Simulation summary

1. initially bare Rh(100), after adsorbing 10.5 N per nm², 1.15 nm² cell: r2SCAN+rVV10 (remark: a rebuilt layer, which a real surface needn't reach; from a provisional projection; its electronic state is in doubt; r2SCAN+rVV10's magnetism here may be an artefact) average back-bond ICOHP to Rh before surface modification (bonds that stay intact, surface Rh that receives 2 added N) -1.32 eV, mean ICOHP of the intact Rh–Rh back bonds after modification, for surface Rh bonded to 2 added N -0.80 eV